First-principles data

crystal & space group & functional & lowest optical vibration at Γ [cm⁻¹] \\
\hline
cubic gadolinium disilicate & Fd-3m & r2SCAN meta-GGA & 49 \\
monoclinic CrNa4O6Sb & C2 & r2SCAN+U & 123 \\
MgVO3 & Pnma & r2SCAN+U & 21 \\
FeAl2V3O12 & C2/m & r2SCAN+U & 113 \\